{"compound": "Mn1 Mo1 P2", "space_group": "P63/mmc, #194", "method": "LDA (VWN)", "remark": "doubtful", "spin polarization near the Fermi level [%]": -12.52}